crystal, space group, method, E_form [eV/atom], measured
U2C3N, C2/m, r2SCAN, -0.58, -
CsAg2PS4, C2, r²SCAN+rVV10, -0.58, -
CaBiF7, Pmmn, r2SCAN, -2.75, -
Au2Sc3F15, P-1, r2SCAN, -2.98, -
TiOsSi, Ima2, PBE, -0.78, -
Sc2NiSi2, Immm, PBE, -0.81, -
KNiVF5, C2/m, r²SCAN+rVV10, -2.77, -
yttrium difluoride, Fm-3m, PBE, -3.28, -
CrVO4-type indium vanadate, -, r2SCAN, -2.28, -
TmCu4In, F-43m, PBE, -0.29, -
cesium hexafluorotitanate, Fm-3m, HSE06, -3.42, -
Cr2VO4, I41md, r²SCAN+U, -2.22, -
Gd3CdC, Pm-3m, r2SCAN, -0.34, -
Rb3K7Cd3O8, Cm, r2SCAN, -1.20, -
La4Au3Zn4Si3, Amm2, r2SCAN, -0.72, -
HClO3, P1, r²SCAN+D4, -0.11, -
iron(II) titanate, P-1, r²SCAN+U, -2.59, FeTiO3 (R-3): formation enthalpy -1235.5 kJ/mol (298 K)
CrFe2As, Cmcm, r2SCAN, -0.14, -
MnFe2S4, Imma, r2SCAN, -0.71, -
SbSBrCl6, Fmm2, r²SCAN+D4, -0.58, -
Co2Ni2B, Ibam, r2SCAN, -0.03, -
CaBi2S4, R-3m, HSE06+D3, -0.97, -
C2H4O3Se, P-1, r²SCAN+rVV10, -0.44, -
Li4BeTeBr4, P3m1, r2SCAN, -1.45, -